With DFT-PBEsol, we obtain for In3AlP3As [P3m1] (-1.5% biaxial strain in the (0001) plane) an average volume per atom of 24.2 Å3/atom.
With DFT (r2SCAN), we obtain for Mo₄Ru₃ [I4/mmm] an average volume per atom of 15.0 Å3/atom.